{"compound": "α-Al2O3", "space_group": "R-3c, no. 167", "system": "Ge_Al-Ca_Al pair, charge -1, spin 1/2, about C3 symmetry, nucleus: Al with 6 O at 1.82 to 1.99 Å, 2.83 Å from the atom with the most spin, mean of 3 alike", "method": "r2SCAN on HSE06 geometries", "remark": "this charge is never the stable one; the isotropic part lacks core polarization", "isotropic ²⁷Al hyperfine coupling a [MHz]": -4.05, "axial ²⁷Al hyperfine coupling b (A∥ = a + 2b) [MHz]": 0.47}